{"compound": "unsupported 8-cation-layer (011) slab cleaved from ferroelectric o-HfO2 (Pca21)", "system": "polar axis [001], adsorbates: F⁻ (positive face) and H⁺ (negative face), 1 each per 37 Å²", "method": "PBEsol on r2SCAN+rVV10 geometries", "remark": "not checked against measurements; rough, as the bare film leaves this phase", "energy change from the bare film (per pair of charges put on the faces, taking up HF, negative if favorable) [eV]": -1.551}
{"compound": "a free-standing (001) film of 6 cation layers cut from polar orthorhombic (Pca21) ZrO2", "system": "polar axis c, with 1 × (F⁻ added on the positive face and O replaced by F on the negative face) per 27 Å² cell", "method": "one-shot HSE06 on r2SCAN+rVV10 orbitals and geometries", "remark": "not checked against measurements; rough, as the bare film leaves this phase", "energy change from the bare film (per pair of charges put on the faces, taking up HF and giving off H2O, negative if favorable) [eV]": -1.700}
{"compound": "t-Hf0.5Zr0.5O2 (112) slab in vacuum (P42/nmc, 8 cation layers)", "system": "Miller indices referred to a 3.6 × 3.6 × 5.2 Å cell, alternating Hf and Zr planes, 1 H2O adsorbed per 37 Å² cell on each surface", "method": "one-shot HSE06 on r2SCAN+rVV10 orbitals and geometries", "remark": "the same calculation in r2SCAN+rVV10 missed its lab check; it may have no barrier to the lower form; rough, as the bare film leaves this phase; only metastable", "energy change from the bare film (per H2O taken up, negative if favorable) [eV]": -1.868}